With r2SCAN, we obtain for trigonal Al$_{3}$C$_{2}$ (space group P$\bar{3}$m1, no. 164) a formation energy from the elements of 0.14 eV per atom.
With r2SCAN, we obtain for Mn2SiN3 (space group Cmc21) a formation energy from the elements of -0.81 eV per atom.
Calculations on chalcopyrite lithium gallium telluride with HSE06 yield a formation energy from the elements of -0.76 eV per atom.
With r2SCAN, we obtain for monoclinic Tl$_{4}$TiO$_{4}$ (space group P2$_{1}$/m, no. 11) a formation energy from the elements of -1.59 eV per atom.
With r2SCAN+rVV10, we obtain for orthorhombic MnIn$_{2}$Te$_{3}$Se (space group Pmm2, no. 25) a formation energy from the elements of -0.49 eV per atom.
Calculations on tetragonal Ta$_{3}$Te (space group P4/nmm, no. 129) with r2SCAN yield a formation energy from the elements of -0.19 eV per atom.
Calculations on triclinic GaRuO$_{3}$ (space group P$\bar{1}$, no. 2) (NSP calculation) with r2SCAN yield a formation energy from the elements of -1.43 eV per atom.
Calculations on monoclinic Bi$_{2}$VO$_{4}$ (space group P2/m, no. 10) with r2SCAN+U+rVV10 yield a formation energy from the elements of -1.70 eV per atom.
Calculations on trigonal PtIn$_{2}$Te$_{5}$ (space group P$\bar{3}$m1, no. 164) with r2SCAN+rVV10 yield a formation energy from the elements of -0.38 eV per atom.
Calculations on orthorhombic Yb$_{2}$MoN$_{4}$ (space group Fddd, no. 70) with r2SCAN yield a formation energy from the elements of -1.09 eV per atom.
With r2SCAN, we obtain for orthorhombic Ba$_{2}$CuZrN$_{3}$ (space group Cmme, no. 67) a formation energy from the elements of -0.95 eV per atom.
Calculations on monoclinic Ba$_{5}$GeN$_{2}$ (space group Pm, no. 6) (NSP calculation) with r2SCAN yield a formation energy from the elements of -0.61 eV per atom.
With r2SCAN+rVV10, we obtain for CoGeS4 (space group R-3m) a formation energy from the elements of -0.28 eV per atom.
Calculations on CrV3O8 (space group P1) with r2SCAN+U yield a formation energy from the elements of -2.39 eV per atom.
With r2SCAN, we obtain for WGa (space group Fd-3m) a formation energy from the elements of 0.36 eV per atom.
With r2SCAN, we obtain for orthorhombic HgSnAs$_{2}$ (space group Pmma, no. 51) a formation energy from the elements of 0.04 eV per atom.
With r2SCAN, we obtain for orthorhombic Hf$_{3}$In$_{2}$Ga (space group Pbcm, no. 57) a formation energy from the elements of -0.34 eV per atom.
With r2SCAN, we obtain for YCu5O4 (space group C2/c) a formation energy from the elements of -1.32 eV per atom.
In the lab, Be3N2 (Ia-3) shows a formation enthalpy of -588.3 kJ/mol (α, single crystal, 298.15 K, reaction calorimetry). Calculations on Be3N2 (space group Ia-3) with r2SCAN+rVV10 yield a formation energy from the elements of -1.26 eV per atom.
Measurements on SnS2 (P-3m1) find a formation enthalpy of -154 kJ/mol, or -0.532 eV/atom (298 K). With r2SCAN+rVV10, we obtain for tetragonal SnS$_{2}$ (tin disulfide) (space group P4$_{2}$/nmc, no. 137) a formation energy from the elements of -0.41 eV per atom.
With r2SCAN, we obtain for D019 Fe$_{3}$Ga a formation energy from the elements of -0.09 eV per atom.
Calculations on SrHfSnS5 (space group Pbam) with r2SCAN yield a formation energy from the elements of -1.46 eV per atom.
With r2SCAN+rVV10, we obtain for orthorhombic BiCu$_{3}$O$_{4}$ (space group Ibam, no. 72) a formation energy from the elements of -0.76 eV per atom.
With r2SCAN+rVV10, we obtain for trigonal Pt$_{2}$Ga$_{2}$Te$_{5}$ (space group P3m1, no. 156) a formation energy from the elements of -0.41 eV per atom.
Calculations on cubic Mn$_{3}$Al$_{2}$C (space group P4$_{1}$32, no. 213) with r2SCAN yield a formation energy from the elements of -0.19 eV per atom.
Calculations on CuZn2O3 (space group Pm) with r2SCAN yield a formation energy from the elements of -1.25 eV per atom.
Calculations on orthorhombic MnAs$_{2}$ (space group Pnnm, no. 58) with r2SCAN yield a formation energy from the elements of -0.28 eV per atom.
Calculations on triclinic Cu$_{3}$RuO$_{5}$ (space group P$\bar{1}$, no. 2) with r2SCAN yield a formation energy from the elements of -0.85 eV per atom.
With r2SCAN, we obtain for tetragonal Cu$_{2}$NiAlSe$_{4}$ (space group I$\bar{4}$, no. 82) a formation energy from the elements of -0.49 eV per atom.
With r2SCAN, we obtain for monoclinic Sc$_{2}$Ta$_{3}$Ir$_{5}$ (space group P2$_{1}$/m, no. 11) a formation energy from the elements of -0.82 eV per atom.
With r2SCAN, we obtain for Sr2ZnSiS5 (space group Pbca) a formation energy from the elements of -1.60 eV per atom.
Calculations on monoclinic ZrV$_{2}$O$_{6}$ (space group C2/m, no. 12) with r2SCAN+U yield a formation energy from the elements of -2.88 eV per atom.